First-principles data

Crystal & Symmetry & System & Method & Remark & Result \\
\hline
Cu1 Mn1 Zr2 & Immm & (001)-plane biaxial strain: -3% & GGA-PBEsol & - & electronic density of states near the Fermi level (within about 0.4 eV) 0.860 states/eV per atom; E$_{strained}$ − E$_{unstrained}$ 18.02 meV atom⁻¹; average of the two in-plane principal stresses (tension taken as positive) -5.774 GPa \\
ordered Ta$_{0.5}$Nb$_{0.5}$C & P-6m2 & - & MS0 & - & electronic density of states near the Fermi level (within about 0.2 eV) 0.372 states/eV per atom \\
Al2 O6 Te1 & P-31m & - & GGA-PBEsol & - & wavenumber of the lowest-lying optical phonon at the Brillouin zone centre (negative if imaginary) 254.8 cm⁻¹ \\
Au2 Hg2 Y2 Zn1 & P-1 & P-1 ordering, 75% unlike pairs & HSE & - & calculated E$_g$ 0.00 eV \\
InYAl2N4 & P3m1 & +1.5% biaxial strain in the (0001) plane & M06-2X & - & calculated E$_g$ 5.15 eV \\
F6 In1 Ti1 & R-3 & - & GGA-PBEsol & - & bulk modulus B 20 GPa \\
fcc Ar & Fm-3m & +0.8% biaxial strain in the (111) plane & rVV10 & doubtful & hole effective mass (harmonic mean over directions) 2.404 m₀ \\
Co1 Ga4 Sc5 & P4/mmm & (001)-plane biaxial strain: -1% & LDA (VWN) & - & net magnetization 0.05 μB per atom \\
Ru3Co4Ag & Cm & - & GGA-PBEsol & - & mean atomic volume 12.4 Å³/atom \\
ordered Ga$_{0.375}$Al$_{0.625}$As & Cm & Cm ordering, 58% unlike pairs & PET-MAD-S 1.6 (machine-learned potential) & - & mean atomic volume 22.9 Å³/atom \\
Co1 Mn1 P2 & P4/mmm & at a pressure of 6 GPa & PBEsol+DMFT & - & largest screened d-shell local moment in the paramagnetic phase 0.457 Bohr magnetons; largest instantaneous d-electron local moment 1.908 Bohr magnetons; m*/m$_{band}$ 1.429 \\
Cu6 Ti1 Y1 & Pmm2 & - & SevenNet-l3i5 (machine-learned potential) & without LO-TO splitting & highest optical phonon frequency at Γ 253 cm⁻¹ \\